PW6B95-D3(BJ)//ωB97X-D3(BJ) predicts that the gas-phase protolysis Rh(EtCp)(cod) + N2H4 → Rh(NH2NH)(cod) + EtCpH (EtCpH: 1-ethylcyclopentadiene, cod: 1,5-cyclooctadiene) (remark: the same calculation in ωB97M-V missed its lab check on activation energies; the saddle lies below the separated products) has an activation enthalpy at 298 K relative to the separated reactants on the singlet surface of 129.9 kJ/mol. HSE06 on r2SCAN geometries predicts that a Zn atom (bonded to 4 O; 3.50 Å from the defect) (the higher in coupling of 2 such) at an O vacancy with one H 3.8 Å away (charge -1; as H on metal; the missing O was bonded to 3 Ga; the metals nearest to the vacant site are Ga at 1.4 Å, In at 2.1 Å, Zn at 2.4 Å, Ga at 3.3 Å and Ga at 3.4 Å) in amorphous indium gallium zinc oxide with an atomic ratio of In:Ga:Zn = 1:3:2 (remark: such values missed their lab check; a learned potential made the glass; metals trap two of the electrons, and in HSE06 such forms are almost never as stable as charge +1; the sign means little, as η is near 1) has a C_Q (e²qQ/h) of ⁶⁷Zn of 30.2 MHz. binary-encounter-Bethe (BEB) theory on Hartree-Fock orbitals with an ωB97M-V threshold predicts that gaseous ZnEt(OH) (name: ethyl(hydroxo)zinc) (remark: this method missed its lab check) has a peak electron-impact TICS of 9.95 Å². HSE06 band edges on the r2SCAN+rVV10 line-up predicts that a shorted capacitor of polar (Pca21) Hf0.5Zr0.5O2 (001) between HfN(001) electrodes (8 cation planes thick, ordered alloy, rock-salt HfN strained to fit the film, abrupt single-domain model, polarization counted from cubic fluorite) (remark: this method missed its lab check; the film became distorted at an interface) has an electron barrier Φe at the interface with negative bound polarization charge of 2.39 eV, an electron Schottky barrier height with polarization pointing toward the interface of 1.40 eV, an EF − EV at the interface that the polarisation points away from of 3.36 eV and a hole barrier height for polarization directed toward the interface of 4.35 eV. PBEsol ΔSCF on HSE06 geometries gives an O atom (bonded to 1 P at 1.65 Å and 1 Si at 1.66 Å with an angle of 147°; bonded to the added P; at the Si/SiO2 interface at the channel's lower face) at a Si dangling bond (backed by two Si and one O) with P in place of the Si (charge 0; 0.3 Å into the Si from the Si/SiO2 interface at the channel's lower face) in a stack of HfO₂/SiO₂ (La-doped) on Si(001) (remark: atoms' shifts narrowly missed their lab check; one small model of the interface) an EB(O 1s) − mean EB(O 1s, interior of defect-free a-SiO₂ on the upper channel face) of -1.04 eV, an initial-state ΔEB of O 1s relative to the mean line in amorphous SiO₂ on the channel's upper surface without the defect of 0.25 eV and a relaxation (final-state) component of the O 1s BE shift with respect to the mean line in the undefected amorphous SiO₂ on the channel's upper face of -1.29 eV. HSE06-D3(BJ)//r2SCAN+rVV10 predicts that the etch step (*N)2(*NH)Si(NH2) + HF(g) + NH3(g) → (*N)(*NH)SiF(NH2) + *NH + NH3(g) (HF breaking the Si-N back bond (to *N), with NH3 as the proton's relay) on a-Si₃N₄ with 4.3 NH₂/nm² and 4.3 NH/nm² (four-coordinate Si site, Si-N = 1.71/1.71/1.81/1.85 Å in the initial state, 1.81 Å bond dissociates, 1.16 nm² periodic cell) (remark: not checked against measurements; its edge-sharing tetrahedra may be unusually reactive; one patch of a glass that a learned potential made; one site of one small amorphous model; the surface is metastable, as it has a lower form) has a relative energy of the separated products (separated reactants = 0) of 0.04 eV and a ΔE (separated reactants → adsorbed products) of -0.53 eV. DFT-HSE06 gives Ni on Ge's site in rutile GeO2 (P42/mnm) (charge -1, spin 1/2, about D2h symmetry, nucleus: Ge with 6 O at 1.87 to 1.94 Å, 3.4 Å from the atom with the most spin, mean of 4 alike) (remark: the isotropic part lacks core polarization) a principal HFCC A(⁷³Ge), smallest in magnitude of -1.37 MHz, a principal HFCC A(⁷³Ge), intermediate in magnitude of -1.41 MHz and a principal ⁷³Ge HFCC of greatest magnitude of -1.57 MHz. DFT-r2SCAN gives a Ga atom (bonded to 6 O at 1.90 to 2.17 Å) in a-InGaO (In:Ga = 1:1) (pristine, quenched model 5) (remark: such values missed their lab check; a learned potential made the glass) a C_Q(⁷¹Ga) of 11.0 MHz and a quadrupolar asymmetry of 0.78. r2SCAN+rVV10 gives Hf₀.₅Zr₀.₅O₂:(Y,F) in the polar Pca2₁ phase, 3.12% cation-site Y and 1.56% anion-site F (zero stress, one Zr₁₆Hf₁₅YO₆₃F SQS supercell, best unconstrained minimum-energy path found for switching 32 f.u.) an average volume per cation in the transition-state structure of 33.45 Å3 and a calculated band gap (at the transition state) of 4.6 eV. rev-vdW-DF2 predicts that one Hf_Si substitutional defect at 2.7 Å depth under the h-MoSi₂(10-11) surface with Si termination (remark: this method missed its lab check on pure metals) has a substitutional formation energy E_form (Hf supplied by solid hafnium, Si removed to solid silicon) of 0.91 eV and a segregation energy ΔE_seg referenced to a like site 4.5 Å beneath the surface (negative values favour this site) of -0.42 eV. RPBE ΔSCF on r2SCAN+rVV10 geometries predicts that a C atom (in C4H10N; bonded to 3 H and C; one of 3 alike) of the adsorbed product of the step SiH2(NHtBu)2 → SiH2(NHtBu)* + NHtBu* on bare TiN (100) substrate (adsorbate coverage of 0.86 per nm²) (remark: its lab check passed, but had no case like this; the program warned about the relaxation's electronic state; the product may have lower forms; the hole is probably overscreened in this small cell) has an EB(C 1s) (EF = 0, calibrated to one experimental line) of 285.85 eV. transition-state theory with Eckart tunneling on PBE0-D3(BJ)//ωB97X-D3(BJ) gives the reaction of Ir(EtCp)(CO)2 with CH₃ in the gas phase to form Ir(cyclo[C(CH₂CH₂)CHCHCHCH])(CO)₂ + CH₄ (remark: not checked against measurements) a log10 k_HPL at 100 °C (k in cm³/molecule/s) of -18.4, a log10 k_HPL at 200 °C (k in cm³/molecule/s) of -17.6, a log10 k_HPL at 300 °C (k in cm³/molecule/s) of -16.9 and a log10 k_HPL at 400 °C (k in cm³/molecule/s) of -16.4.